ωB97X-D3(BJ) gives the reactant complex of the gas-phase ligand exchange SnH(CH3)3 + BH3 → SnH2(CH3)2 + BH2CH3 (singlet) a boron–carbon distance for the bond that the reaction forms of 3.52 angstrom and a boron-carbon bond order from Mayer analysis for the bond that the reaction forms of 0.00.
ωB97X-D3(BJ) gives an intermediate in the gas-phase ligand metathesis B(CH₂CH₃)₂(CH₃) + Zn(C₂H₅)₂ → B(CH₂CH₃)₃ + Zn(C₂H₅)(CH₃) (singlet, with both the old and the new bonds) a B–C separation for the bond that undergoes scission in the reaction of 1.74 angstrom, a Mayer bond order of the B–C bond broken in the reaction of 0.96, a Zn–C separation for the bond that undergoes scission in the reaction of 2.33 angstrom, a Mayer bond order of the Zn–C bond broken in the reaction of 0.18, a boron–carbon distance for the bond that the reaction forms of 1.70 angstrom and a boron-carbon bond order from Mayer analysis for the bond that the reaction forms of 0.97.
ωB97X-D3(BJ) predicts that gas-phase ligand exchange between BH(CH₃)₂ and SiH₄ to form BH₂CH₃ and SiH₃CH₃ has an internuclear separation of the reacting B–C bond in the first reactant of 1.57 angstrom, a first-reactant Mayer bond order for the B–C bond that undergoes reaction of 1.17, a Hirshfeld charge of B in the first reactant of 0.19 e, a d(Si–H) of the reacting bond in the second reactant of 1.48 angstrom, a Mayer bond order (MBO) of the reactive Si–H bond in the second reactant of 0.96 and a Hirshfeld (stockholder) charge of silicon in the second reactant of 0.29 e.